First-principles data

Within DFT-r2SCAN, the bound O–vacancy pair, with the vacancy on the Ni site, in NiSi (nickel monosilicide) in Pnma (remark: not checked against measurements) is found to have a log₁₀ cv for 50% O trapping at 100 °C (cv in vacancies per host atom) of -29.4, a log₁₀ cv for 50% O trapping at 400 °C (cv in vacancies per host atom) of -16.3 and a log₁₀ cv for 50% O trapping at 800 °C (cv in vacancies per host atom) of -10.2.
Within r²SCAN+rVV10, a gain peak (mostly the umbrella of CH3 bonded to Si) in the infrared difference spectrum (after less before, reacting groups only, field normal to the surface, 20 cm-1 line width) of the step SiH3CH3(g) → SiH2CH3* + H* (at the two atoms of one dimer (bare Si and bare Si)) on pristine Si(001)(2×1) (2.4 nm² cell) (remark: not checked against measurements; the product may have lower forms) is found to have an IR intensity gain per cell, expressed as a single line of equal peak height of 1.6 km/mol.